Simulation summary

Within HSE06 ΔSCF on r2SCAN+rVV10 geometries, a surface Zn atom (bonded to 4 O; 1.3 Å below the adsorbate-free surface's top heavy atom; one of 2 alike) beside intact adsorbed H2O2 on hydroxylated w-ZnO(0001) with a bridging OH coverage of 5.6 nm⁻² (coverage 0.92 × 10¹⁴ cm⁻²) (remark: the slab has an unscreened polarization field; the slab's own field lowers the top's lines by roughly 0.2 eV against the substrate's; at best metastable, as a reacted form is lower; a bond of the surface opens) is found to have a core-level Zn 2p3/2 binding-energy shift (relative to the substrate's own line) of 0.70 eV.